When PdYAs (space group P-62m) is calculated with r²SCAN, the L* is 72, the CIE 1976 a* coordinate is 2, the colour coordinate b* is 0.00 and the CIELAB chroma is 2. When Pd6SrGe4 (space group P-6m2) is calculated with r²SCAN, the L* is 76, the CIE 1976 a* coordinate is -2, the colour coordinate b* is 1 and the CIELAB chroma is 2. We ran r²SCAN on Sc2TiNiCu2Al3 (space group Amm2) and found that its L* is 79, its CIE 1976 a* coordinate is 0.00, its colour coordinate b* is 6 and its CIELAB chroma is 6. We ran r²SCAN on Ga2NiHf (space group Cmcm) and found that its L* is 76, its CIE 1976 a* coordinate is 3, its colour coordinate b* is 2 and its CIELAB chroma is 4. When Ni2CsF6 (space group Fd-3m) is calculated with r²SCAN+U, the L* is 18, the CIE 1976 a* coordinate is -9, the colour coordinate b* is -10 and the CIELAB chroma is 14. We ran r²SCAN+rVV10 on Sc3Bi2Sb (space group Immm) and found that its L* is 73, its CIE 1976 a* coordinate is 1, its colour coordinate b* is -1 and its CIELAB chroma is 1. We ran r²SCAN on InNi2MnN (space group P4/mmm) and found that its L* is 73, its CIE 1976 a* coordinate is -1, its colour coordinate b* is 3 and its CIELAB chroma is 3. When Zn2LaCa2 (space group Cmcm) is calculated with r²SCAN, the L* is 83, the CIE 1976 a* coordinate is -2, the colour coordinate b* is 9 and the CIELAB chroma is 10. When Pd2SnSi (space group P21/m) is calculated with r²SCAN, the L* is 79, the CIE 1976 a* coordinate is -1, the colour coordinate b* is 4 and the CIELAB chroma is 4. We ran r²SCAN on Pt2Rh4Sc2B (space group I4/mmm) and found that its L* is 80, its CIE 1976 a* coordinate is -1, its colour coordinate b* is -2 and its CIELAB chroma is 2. We ran r²SCAN+rVV10 on ZrScY2Sb4 (space group P2/m) and found that its L* is 72, its CIE 1976 a* coordinate is -1, its colour coordinate b* is 3 and its CIELAB chroma is 4. We ran r²SCAN on PbRu4Sc5 (space group P4/mmm) and found that its L* is 75, its CIE 1976 a* coordinate is -1, its colour coordinate b* is 6 and its CIELAB chroma is 6. When RuMgSi (space group I4mm) is calculated with r²SCAN, the L* is 74, the CIE 1976 a* coordinate is 4, the colour coordinate b* is -2 and the CIELAB chroma is 4. We ran r²SCAN on In3Zn8La3 (space group Immm) and found that its L* is 83, its CIE 1976 a* coordinate is -1, its colour coordinate b* is 3 and its CIELAB chroma is 3. When InAg4Ba2Ge3 (space group P-4m2) is calculated with r²SCAN, the L* is 74, the CIE 1976 a* coordinate is 9, the colour coordinate b* is 10 and the CIELAB chroma is 14. We ran r²SCAN on La5Si3P (space group P63/mcm) and found that its L* is 73, its CIE 1976 a* coordinate is -2, its colour coordinate b* is 1 and its CIELAB chroma is 2. When Ga2RhNiLa (space group P4/nmm) is calculated with r²SCAN, the L* is 80, the CIE 1976 a* coordinate is -2, the colour coordinate b* is 4 and the CIELAB chroma is 5. When Zr2WAl3 (space group R-3m) is calculated with r²SCAN, the L* is 75, the CIE 1976 a* coordinate is 5, the colour coordinate b* is 0.00 and the CIELAB chroma is 5. We ran r²SCAN on La2Ru4IrB4 (space group Fmmm) and found that its L* is 72, its CIE 1976 a* coordinate is 0.00, its colour coordinate b* is -1 and its CIELAB chroma is 1. We ran r²SCAN on In3ScY2 (space group P4/mmm) and found that its L* is 80, its CIE 1976 a* coordinate is 1, its colour coordinate b* is -1 and its CIELAB chroma is 1. When InCa2SbAs (space group P21/m) is calculated with r²SCAN+rVV10, the L* is 71, the CIE 1976 a* coordinate is 3, the colour coordinate b* is 6 and the CIELAB chroma is 7. We ran r²SCAN on Al2Co (space group Fddd) and found that its L* is 71, its CIE 1976 a* coordinate is 3, its colour coordinate b* is 2 and its CIELAB chroma is 3. We ran r²SCAN on Mg2Cu2Ga3 (space group C2/m) and found that its L* is 86, its CIE 1976 a* coordinate is 1, its colour coordinate b* is 1 and its CIELAB chroma is 2. When In2Cu9Sc (space group R-3m) is calculated with r²SCAN, the L* is 85, the CIE 1976 a* coordinate is 2, the colour coordinate b* is 2 and the CIELAB chroma is 3. We ran r²SCAN on TaNbGaC (space group P-3m1) and found that its L* is 74, its CIE 1976 a* coordinate is 1, its colour coordinate b* is -1 and its CIELAB chroma is 2. When Ba2Ga7Ge (space group P-4m2) is calculated with r²SCAN, the L* is 81, the CIE 1976 a* coordinate is 0.00, the colour coordinate b* is -2 and the CIELAB chroma is 2. When InGa2Te4 (space group I-42m) is calculated with r²SCAN+rVV10, the L* is 64, the CIE 1976 a* coordinate is -3, the colour coordinate b* is -7 and the CIELAB chroma is 8. When TiBa2Se3S (space group Immm) is calculated with r²SCAN+rVV10, the L* is 67, the CIE 1976 a* coordinate is -1, the colour coordinate b* is 13 and the CIELAB chroma is 13. We ran r²SCAN on FeMn4V3 (space group P4/mmm) and found that its L* is 74, its CIE 1976 a* coordinate is 0.00, its colour coordinate b* is -3 and its CIELAB chroma is 3. When RuFeV4 (space group P4/mmm) is calculated with r²SCAN, the L* is 82, the CIE 1976 a* coordinate is 0.00, the colour coordinate b* is -1 and the CIELAB chroma is 1. We ran r²SCAN on Al9Pd2Ca (space group I41/amd) and found that its L* is 86, its CIE 1976 a* coordinate is 1, its colour coordinate b* is 1 and its CIELAB chroma is 2. We ran r²SCAN on NaRhBi (space group P4/nmm) and found that its L* is 72, its CIE 1976 a* coordinate is 1, its colour coordinate b* is 6 and its CIELAB chroma is 6.